First-principles data

| Formula | Symmetry | Functional | States at the Fermi level per eV per atom of its element (La 5d) | States at the Fermi level per eV per atom of its element (La 4f) | States at the Fermi level per eV per atom of its element (Ir 5d) | States at the Fermi level per eV per atom of its element (Pd 4d) |
|---|---|---|---|---|---|---|
| La8IrPd2 | C2/m | r2SCAN meta-GGA | 0.93 | 0.097 | 0.14 | 0.10 |